DFT results

According to r²SCAN, 193Ir Mössbauer spectroscopy of Y2CoIr3Ge4 (yttrium cobalt iridium germanide) [#115] has a mean isomer shift δ with respect to metallic iridium of 0.60 mm/s.
According to r²SCAN, 193Ir Mössbauer spectroscopy of Ti-Ru-Ir compound Ti4RuIr3 [#69] has a mean isomer shift δ with respect to metallic iridium of 1.44 mm/s.